DFT results

formula, space group, case, functional, remark, result
hexagonal Al3 Mn1 Sc3 Si2, P-62m, "(10-10) surface, film thickness 22.8 Å", PBEsol+DMFT, not the ground state, largest lasting moment of a d shell in the paramagnet 2.246 μB; largest instantaneous moment of a d shell 2.740 μB
Mg3Cd3S4Te2, P3m1, "Se substituting for Te (next to 1 Cd and 3 Mg), 1 in 8", HSE06 hybrid DFT, doubtful: it includes the strain energy of another functional's geometry, substitution energy -0.86 eV
monoclinic La1 O4 Sb1, C2/c, "(001) surface, film thickness 4.1 Å", r2SCAN meta-GGA, -, ionization energy 5.65 eV
monoclinic Al6 As3 P1 Sb2, Pm, -, DFT-LDA, -, calculated widest gap near the Fermi level 0.703 eV; calculated gap between filled and empty levels 0.703 eV
orthorhombic Ag1 Au3 La4 Si4, Imm2, -, PET-OMAD-S (machine-learned potential), -, highest zone-centre vibration of the computed cell 295.2 cm⁻¹
orthorhombic Cs2 Ga1 Li3 O4, Ibam, "N dopant on an O site, 1 out of 16", TASK, -, net spin moment of the cell 1 μB; largest spin moment on one atom 0.619 μB
orthorhombic Cd1 K1 Sn1 Te4 Tl1, I222, "(010) surface, film thickness 16.8 Å", vdW-DF-cx, -, ionization energy 5.59 eV
cubic Ba1 P1 Pd1, P213, "neutral missing Ba atom, pure-element reservoirs, 24-atom supercell", r²SCAN+SOC, doubtful: it includes the strain energy of another functional's geometry, formation energy 3.14 eV
wurtzite ZnSe, P63mc, "Sc dopant on a Zn site, 1 out of 24", mBEEF, doubtful: it includes the strain energy of another functional's geometry, substitution energy -0.65 eV
infinite-layer LaNiO2, -, "K dopant on a La site, 1 out of 8", r²SCAN+rVV10, -, density of states within about 0.4 eV of the Fermi level 0.123 states/eV per atom; net spin moment of the cell 5.948 μB; largest spin moment on one atom 0.785 μB
eta-AuSn4, Ccce, "(001) surface, film thickness 9.8 Å", r2SCAN meta-GGA, -, work function 4.43 eV
tetragonal Co3 Si1, I4/mcm, -, HSE06 hybrid DFT, -, net magnetic moment 1.20 μB/atom
tetragonal Ir1 Si2 Ti2, P4/mbm, "Co dopant on an Ir site, 1 out of 8", r2SCAN meta-GGA, -, lattice constant a 6.081 Å; lattice constant c 3.909 Å; mean distance from the doped site to its 4 nearest neighbours 2.271 Å; change in volume per atom -0.830 %
MgRuCoGe, F-43m, "(110) surface, 10.4 Å film", r2SCAN meta-GGA, -, work function 4.25 eV
monoclinic Cd5 S2 Se4 Zn1, Cm, "neutral missing S atom (site 1 of 2), pure-element reservoirs, 36-atom supercell", MACE-MPA-0+D3(BJ) (machine-learned potential), -, formation energy 2.77 eV
tetragonal Nb5 V1 W4, P4/mmm, "(101) surface, film thickness 12.5 Å", MACE-MPA-0 (machine-learned potential), -, surface energy 3.09 J/m2
orthorhombic Ga1 O1, Immm, "(010) surface, film thickness 9.9 Å", HISS, -, electron affinity 2.34 eV
rhombohedral ordered Hg0.75Zn0.25Te, R3m, "vanadium dopant on a Zn site, 1 out of 4", SevenNet-0 (machine-learned potential), -, substitution energy 0.85 eV
tetragonal ordered In0.5Al0.5Sb, P-4m2, -, HSE06 hybrid DFT, -, formation energy -0.24 eV/atom
pyrochlore La2Zr2O7, -, "Mn dopant on a Zr site, 1 out of 8", r2SCAN meta-GGA, -, substitution energy 5.58 eV
tetragonal Ca2 Rh4 Sb1 Sn3, P-4m2, "neutral missing Rh atom (site 3 of 3), simulation box of 30 atoms", AM05, -, density of states within about 0.4 eV of the Fermi level 0.526 states/eV per atom
La1 Ni3 Zn2, -, "(110) thin film, around 12 Å in thickness, indices relative to the ordered structure's axes", DFT (PBEsol), -, calculated band gap 0.00 eV
tetragonal Al2 Mo2 Ti1, P4/mbm, -, DFT (PBEsol), -, density of states within about 0.4 eV of the Fermi level 0.438 states/eV per atom
monoclinic Au3 Ga1 In1 Sn1, P21/m, "neutral missing Sn atom, pure-element reservoirs, 24-atom supercell", DFT (PBEsol), -, formation energy 1.20 eV